Computed values

formula, symmetry, theory, N(E) within ~0.4 eV of E_F [states/eV per atom]
Hf1 Nb1 O8 Ta2, Imm2, r2SCAN, 0.286